Calculated properties

| Compound | Symmetry | Theory | ΔEf [eV atom⁻¹] |
|---|---|---|---|
| Cu12Ti5O16 | I23 | r2SCAN | -1.6 |